Simulation summary

* zinc indium gallium oxide (ZnInGaO$_{4}$) (space group R3m, no. 160), As$_{O}$, substitutional site 3a, first coordination shell 1 × Ga and 3 × Zn, average site-to-neighbour distance 1.98 Å: r2SCAN with HSE06 band edges (remark: the host's gap may be too narrow; this method missed its lab check) E(0/-) - E$_{VBM}$ 2.63 eV, E$_{CBM}$ - E(0/-) 0.40 eV
* zincblende InAs (space group F$\bar{4}$3m, no. 216), Mn$_{In}$: DD-RSH-CAM (remark: spin-orbit coupling matters here, and is left out; may be too deep; less sure for a partly filled d or f shell; this method missed its lab check) E(0/-) - E$_{VBM}$ 0.15 eV, E$_{CBM}$ - E(0/-) 0.38 eV [experiment: InAs (F-43m): defect level above the valence band 17 meV (for Mn, acceptor, InMnAs alloy film, lowered by acceptor concentration of 1.5e18 cm-3), defect level above the valence band 23 meV (for Mn, acceptor, InMnAs alloy film, acceptor concentration up to 1.0e18 cm-3)]